DFT-PBEsol gives a silver-for-magnesium substitution in hexagonal Li₇Mg (P6̄m2) (site fraction 1/6) a unit-cell edge length a of 6.056 Å, a unit-cell edge length c of 4.965 Å, an average nearest-neighbor distance at the 12-coordinate dopant site of 2.916 Å and a volumetric strain based on volume per atom of -1.976 %.
DFT-PBE gives trigonal BaCaGa₄P₄ (P3̄m1) a unit-cell edge length a of 3.934 Å, a unit-cell edge length c of 17.04 Å, a mass per unit volume of 4.219 g/cc, a mean distance to the closest neighbouring atom of 2.587 Å and a shortest interatomic distance d_min of 2.459 Å.
DFT-PBE predicts that simple cubic germanium (Pm3̄m) has a unit-cell edge length a of 2.710 Å, a mass per unit volume of 6.062 g/cc, a mean distance to the closest neighbouring atom of 2.710 Å and a shortest interatomic distance d_min of 2.710 Å. Experiment gives Ge (cubic, Fd-3m) a density of 5.33 g/cm³ (298 K).
DFT-PBEsol gives cubic Zr₃Tl (Pm3̄n) a unit-cell edge length a of 5.584 Å.
DFT-PBE predicts that orthorhombic IrSnO₄ (Cmmm) has a unit-cell edge length a of 6.638 Å, a lattice parameter b of 6.662 Å, a unit-cell edge length c of 3.231 Å, a mass per unit volume of 8.715 g/cc, a mean distance to the closest neighbouring atom of 2.025 Å and a shortest interatomic distance d_min of 2.010 Å.
DFT-PBEsol predicts that a gallium-for-silicon substitution (next to 6 Co, 1 Pd and 6 Si) in rhombohedral Co₃PdSi₄ (R3) (with 12.5% gallium) has a unit-cell edge length a of 6.339 Å, a unit-cell edge length c of 7.929 Å, an average nearest-neighbor distance at the 13-coordinate dopant site of 2.624 Å and a volumetric strain based on volume per atom of 1.255 %.
DFT-PBEsol predicts that a cadmium-for-gallium substitution (site 2 of 3) in trigonal In₂Ga₃AlN₆ (P3m1) (with 8.33% cadmium) has a unit-cell edge length a of 3.291 Å, a unit-cell edge length c of 16.26 Å, an average nearest-neighbor distance at the 4-coordinate dopant site of 2.180 Å and a volumetric strain based on volume per atom of 1.376 %.
DFT-PBE predicts that Ca4ZnO5 (I4/m) has a unit-cell edge length a of 7.462 Å, a unit-cell edge length c of 4.777 Å, a mass per unit volume of 3.817 g/cc, a mean distance to the closest neighbouring atom of 2.306 Å and a shortest interatomic distance d_min of 2.279 Å.